DFT results

| Compound | Symmetry | Case | Theory | Shortest distance between the two Si atoms [Å] |
|---|---|---|---|---|
| W₄SiSe₇ | Cm, No. 8 | two solute atoms far from each other | r²SCAN+rVV10 | 4.651 |
| Ti₁₃Mo₁₃Si₂C₂₄ | P1, No. 1 | two solute atoms far from each other | DFT-r2SCAN | 3.913 |
| Al₅SiAs₂Sb₄ | P1, No. 1 | two dopants in close proximity | DFT-r2SCAN | 3.967 |